r²SCAN gives the point defect Cl_{O} in cubic Cu2 O1 (space group #224) (net spin 0 μB at charge +1 and 1 μB at charge 0) (remark: it has rearranged away from the named sites; one charge is never the lowest (negative U); one vibration describes it poorly; one charge would lose its carrier to a band; from an extrapolated curve; such values missed their lab check) a Huang Rhys factor (charge 0, from the geometry of charge +1) of 79.